Q: What does SG4 give for a Li-for-Mg substitution (Li_Mg) in Mg3Y3Cu2Ga (space group P-62m) (1 of 9 replaced)?
A: The density of electronic states g(E) within roughly 0.4 eV on either side of the Fermi level is 0.724 states/eV per atom.

Q: What does HISS give for a neutral Se monovacancy (v_Se) in a sheet of VSe2H (simulation box of 48 atoms)?
A: The valence band maximum below the vacuum level is 5.58 eV.

Q: What does SG4 give for the (010) face of Ti4CuSi4 (space group C2/m) (t_film = 3.6 Å) (remark: doubtful: it includes the strain energy of another functional's geometry)?
A: The surface energy per unit area is 2.56 J/m².

Task: estimate the MACE-MPA-0 (machine-learned potential) result for the (100) surface of Cu2SiSe3 (space group Cmc21) (11.5 Å film).
Answer: surface energy per unit area 0.20 J/m²